orthorhombic HfPdAl in Pnma by r2SCAN -> formation energy per atom -0.7 eV per atom
La4NiPd in P4/mcc by r2SCAN -> average Bader charge of La 0.73 e, average Bader charge of Ni -1.46 e, average Bader charge of Pd -1.47 e
rhombohedral Zn2In2Ga15 in R-3m by r2SCAN -> computed bandgap 0.0 eV
rhombohedral SrCa3Ag8 in R3m by r2SCAN -> bulk modulus B0 57 GPa
orthorhombic La3Ni8Zn3 in Immm by r2SCAN -> average Bader charge of La 1.37 e, average Bader charge of Ni -0.50 e, average Bader charge of Zn -0.05 e
rhombohedral MnFeTi(PO4)3 in R3c by r2SCAN+U -> principal component of the electric field gradient at the manganese site -3.73 ×10²¹ V/m², quadrupole asymmetry parameter for manganese 0.00, absolute value of eQV_zz/h at the manganese nucleus 29.8 MHz, frequency of the uppermost Mn NQR line 8.93 MHz, principal component of the electric field gradient at the iron site 1.60 ×10²¹ V/m², quadrupole asymmetry parameter for iron 0.00
cubic Y4MgAl12 in Im-3m by r2SCAN -> wavelength of the dip in reflectivity 610 nm, dip reflectivity R_dip 63 %
monoclinic Ba8PdIn2 in C2/m by r2SCAN -> average Bader charge of Ba 0.82 e, average Bader charge of Pd -2.11 e, average Bader charge of In -2.20 e
tetragonal FeRh2Pt in P4/mmm by r2SCAN -> C11 366 GPa, C12 171 GPa, C13 201 GPa, C33 359 GPa, C44 174 GPa, C66 147 GPa
monoclinic Ir2Zn3 in C2/m by r2SCAN -> nearest-neighbour Zn–Zn distance 2.53 Å, closest Ir–Zn contact distance 2.59 Å
triclinic La[B(OH)4](SO4)·H2O in P-1 by r2SCAN+rVV10 -> closest H–O contact distance 0.97 Å, closest B–O contact distance 1.46 Å, closest S–O contact distance 1.46 Å, closest La–O contact distance 2.46 Å
Au5GaSb in P4/mmm by r2SCAN -> reflectance (λ = 450 nm) 65 %, reflectance (λ = 550 nm) 73 %, reflectance (λ = 633 nm) 76 %, reflectance (λ = 650 nm) 77 %
Pd6Au2Zn in C2/m by r2SCAN -> number of electrons in occupied 4d states per Pd atom 9.4, occupied Pd 4d band centre relative to EF -2.34 eV, number of electrons in occupied 5d states per Au atom 9.7, occupied Au 5d band centre relative to EF -4.02 eV, number of electrons in occupied 3d states per Zn atom 10, occupied Zn 3d band centre relative to EF -6.87 eV
hexagonal ErAgPb in P-62m by r2SCAN -> average volume per atom 24 Å³/atom
tetragonal FeCu3Al4 in P4/mmm by r2SCAN -> largest sphere-integrated spin magnetic moment 0.94 μ_B
cubic Ba12Au6Sb in Im-3, Sb-121 Moessbauer spectrometry by r2SCAN -> isomer shift (IS) at the Sb site relative to InSb 0.71 mm/s, electric quadrupole interaction parameter eQV_zz for antimony 0.00 mm/s
monoclinic CsK2InCl4 in P2/m by r2SCAN+rVV10 -> hole effective mass mh* at 4° from [001] 2.6 m0, hole effective mass along b 7.1 m0, hole effective mass at 4° from the normal to the bc plane 23 m0
cubic Fr2NaGaCl6 in Fm-3m by r2SCAN+rVV10 -> average Bader charge of Fr 0.88 e, average Bader charge of Na 0.89 e, average Bader charge of Ga 1.71 e, average Bader charge of Cl -0.73 e
monoclinic MgSiS3 in P21/m by r2SCAN+rVV10 -> average volume per atom 21 Å³/atom
tetragonal Ba2RhGa7 in P-4m2 by r2SCAN -> ε″ (interband, 3 eV) 13, ε″ (interband, 5 eV) 7.0
MnGeF6 in P21/c by r2SCAN+U -> average volume per atom 13 Å³/atom
CsVOF3 in Pbam by r2SCAN+U -> closest V–O contact distance 1.60 Å, closest V–F contact distance 1.88 Å, closest Cs–F contact distance 3.07 Å
Rb3NaMn2Br8 in P-3m1 by r2SCAN+U+rVV10 -> principal component of the electric field gradient at the sodium site -0.26 ×10²¹ V/m², quadrupole asymmetry parameter for sodium 0.00, absolute value of eQV_zz/h at the sodium nucleus 0.656 MHz, frequency of the uppermost Na NQR line 0.328 MHz, principal component of the electric field gradient at the manganese site -3.35 ×10²¹ V/m², quadrupole asymmetry parameter for manganese 0.00
hexagonal V4ZnC3 in P63/mmc by r2SCAN -> density of states at the Fermi energy 0.41 per eV per atom